We ran HSEsol+SOC on Ag3CuPt8 (P-4m2, tetragonal) (remark: doubtful: it includes the strain energy of another functional's geometry) and found that its enthalpy of mixing ΔH_mix from the Fd-3m end members Pt2Ag and Pt2Cu is 1.797 meV/atom.